At the harmonic transition-state theory on rev-vdW-DF2 level, the reaction Mo((CH3)3CN)2Cl2* → Mo((CH3)3CN)Cl2* + (CH3)3CN* on Mo(110) (remark: this method missed its lab check on barriers; the barrier may be far too high, as the path may not begin at the reactant's lowest pose; it probably has a faster way to split; further bonds break past the saddle) shows a log10(k_f/s⁻¹) at 200 °C of 7.1, a log10(k_f/s⁻¹) at 300 °C of 7.9, a log10(k_f/s⁻¹) at 400 °C of 8.4 and a log10 of the probability of reaction per surface impingement from the gas at 300 °C of 0.0.